First-principles data

1. Cu2ZnGaTe4 (I-42m), (101) slab, top layer Zn, then Te and, on the other side, top layer Te, then Cu, Te and Ga: r2SCAN+rVV10 mean specific surface energy 0.65 J/m^2, average tensile surface stress (τ_11 + τ_22)/2 0.3 N/m